Calculated properties

AsCrO6Pa (P-31c, trigonal) / r2SCAN+U / electrons per atom (filled shells, Cr 3d) 4.1 / band centre from the Fermi level (filled shells, Cr 3d) -3.32 eV / electrons per atom (filled shells, Pa 6d) 1.5 / band centre from the Fermi level (filled shells, Pa 6d) -5.08 eV / electrons per atom (filled shells, Pa 5f) 1.5 / band centre from the Fermi level (filled shells, Pa 5f) -3.38 eV
RbK2InI4 (P2/m) / r2SCAN+rVV10 / distance to the next valence band 0.98 eV
AsMn2Pd5 (Pbam, orthorhombic) / r²SCAN / nearest neighbours (Pd–As) 2.57 Å / nearest neighbours (Mn–Pd) 2.67 Å
N4Na2ReTm (Pmn2_1, orthorhombic) / r²SCAN / nearest neighbours (Re–N) 1.79 Å / nearest neighbours (Tm–N) 2.14 Å / nearest neighbours (Na–N) 2.31 Å
Br6GePbTl2 (P2_1/c, monoclinic) / r2SCAN+rVV10 / energy above hull 31 meV/atom / cohesive energy 2.94 eV/atom / density 5.96 g/cm³ / formation energy with spin-orbit coupling -0.797 eV/atom
Ni7P2Sb (I4/mmm, tetragonal) / r²SCAN / bulk modulus 195 GPa
Cu2PdS4Si (I-42m, tetragonal) / r²SCAN / interband ε2 (3 eV) 0.30 / interband ε2 (5 eV) 9.2
vanadium aluminum carbide MAX phase (P6_3/mmc, hexagonal) / r²SCAN / electrons per atom (filled shells, V 3d) 3.9 / band centre from the Fermi level (filled shells, V 3d) -2.62 eV / electrons per atom (filled shells, Al 3p) 2.3 / band centre from the Fermi level (filled shells, Al 3p) -3.46 eV / electrons per atom (filled shells, C 2p) 3.3 / band centre from the Fermi level (filled shells, C 2p) -4.65 eV
Al3Cu2HfNiTi2 (Amm2, orthorhombic) / r²SCAN / shear modulus 79.2 GPa / Young's modulus 201 GPa / Poisson ratio 0.27 / density 6.70 g/cm³ / hydrostatic bulk modulus 144 GPa / universal anisotropy index 0.68
K2Te4TlU (P2/m, monoclinic) / r2SCAN+rVV10 / electrons per atom (filled shells, U 5f) 2.9 / band centre from the Fermi level (filled shells, U 5f) -0.83 eV / electrons per atom (filled shells, Te 5s) 1.7 / band centre from the Fermi level (filled shells, Te 5s) -10.34 eV / electrons per atom (filled shells, Te 5p) 4.5 / band centre from the Fermi level (filled shells, Te 5p) -1.82 eV
BaCaGe2Zn2 (P-3m1, trigonal) / r²SCAN / interband ε2 (3 eV) 9.7 / interband ε2 (5 eV) 6.7
Cd2FeIrO6 (P2_1/c, monoclinic) / r2SCAN+U / volume 11 Å³ per atom
As2Sb3 (R-3m, rhombohedral) / r2SCAN+rVV10 / mean interband ε2 from 800 to 2500 nm 60
AgBr4HgTl (P2_1/m, monoclinic) / r2SCAN+rVV10 / volume 29 Å³ per atom
AuCuLa2 (Pmc2_1, orthorhombic) / r²SCAN (remark: metallic, and in good metals electrons carry most of the heat) / bulk over shear modulus 3.65 / longitudinal sound speed 3.15 km/s / transverse sound speed 1.41 km/s / mean sound speed 1.59 km/s / Debye temperature 159 K / minimum lattice thermal conductivity 0.38 W/(m K)
Na3S6UV2 (C2/m, monoclinic) / r²SCAN / formation energy -1.6 eV per atom
CaCuF6Na2 (P2_1/c, monoclinic) / r2SCAN+U / field gradient Vzz (Na) 1.03 ×10²¹ V/m² / field gradient's asymmetry (Na) 0.71 / quadrupole coupling size (Na) 2.58 MHz / highest NQR line (Na) 1.40 MHz / field gradient Vzz (Ca) -2.19 ×10²¹ V/m² / field gradient's asymmetry (Ca) 0.85
LiCuPaS3 (P21/m) / r²SCAN / mean Bader basin volume (Li) 3.7 Å³ / mean Bader basin volume (Cu) 12.0 Å³ / mean Bader basin volume (Pa) 19.6 Å³ / mean Bader basin volume (S) 26.2 Å³
CaZnSi3O8 (P-1) / r²SCAN / shear modulus 42.0 GPa / Young's modulus 108 GPa / Poisson ratio 0.29 / density 3.13 g/cm³ / hydrostatic bulk modulus 80.5 GPa / universal anisotropy index 0.78
Co5Fe2Ni (I4/mmm, tetragonal) / r²SCAN / resistivity times mean free path along worst axis 8.42 ×10⁻¹⁶ Ω m² / spin polarisation of current 57 %
Cd2Cl7CsRb2 (I4/mmm, tetragonal) / r2SCAN+rVV10 / electron density of states mass 0.53 m_e / effective density of conduction states at 300 K 9.7e+18 per cm³ / distance to the next conduction band 1.12 eV / hole mass 1.9 m_e / hole density of states mass 8.9 m_e / effective density of valence states at 300 K 6.6e+20 per cm³
F8Mg2SnZn (Cmmm, orthorhombic) / r²SCAN / gap slope with pressure -12.1 meV/GPa / calculated gap slope with log volume 1.11 eV / calculated least direct gap slope with log volume 1.68 eV / hydrostatic bulk modulus 91.4 GPa
Ni2O8PaTe (Cmmm, orthorhombic) / r2SCAN+U / states at the Fermi level 0.24 per eV per atom
In4CrCl7 (C2/m) / r2SCAN+U+rVV10 / states at the Fermi level per eV per atom of its element (In 5s) 0.41 / states at the Fermi level per eV per atom of its element (In 5p) 0.023 / states at the Fermi level per eV per atom of its element (Cr 3d) 0.25 / states at the Fermi level per eV per atom of its element (Cl 3p) 0.13
RbRhS3U (Cmcm, orthorhombic) / r²SCAN / calculated band gap 0.0 eV
Ba2Pd6ZnP (R-3m) / r²SCAN / plasma frequency 1.55 eV / rms Fermi velocity 1.59 ×10⁵ m/s / resistivity times mean free path 35.5 ×10⁻¹⁶ Ω m² / lowest plasma frequency 1.03 eV / highest plasma frequency 1.75 eV / resistivity times mean free path along best axis 28.4 ×10⁻¹⁶ Ω m²
GeTiV (I4/mmm, tetragonal) / r²SCAN / shear modulus 69.6 GPa / Young's modulus 180 GPa / Poisson ratio 0.29 / density 6.30 g/cm³ / hydrostatic bulk modulus 144 GPa / universal anisotropy index 4.5
Ho2RuB6 (Pbam) / r²SCAN / volume 11 Å³ per atom
Ba2NiSn3 (Fmmm) / r²SCAN / absorption of a small sphere in water (400 to 700 nm) 17 μm²/μm³ / absorption of a small sphere in water (700 to 1350 nm) 7.1 μm²/μm³
As2La4Sn (I-42d, tetragonal) / r2SCAN+rVV10 / magnetisation 0.031 T / spin polarisation at Fermi level 2 %
LaN2Ta (Pnma, orthorhombic) / r²SCAN / colour CIELAB (L*) 70 / colour CIELAB (a*) 0.00 / colour CIELAB (b*) 7 / colour CIELAB (C*) 7
EuI8K6 (Fm-3m, cubic) / r2SCAN+rVV10 / electron density of states mass 0.24 m_e / effective density of conduction states at 300 K 2.9e+18 per cm³ / distance to the next conduction band of its spin 0.08 eV / distance to the conduction bottom of the other spin 0.05 eV / hole density of states mass 36 m_e / effective density of valence states at 300 K 5.4e+21 per cm³